formula & symmetry & method & ΔEf [eV per atom] \\
\hline
cubic CdAl & Pm3̄m & PET-MAD-S 1.6 (machine-learned potential) & 0.26 \\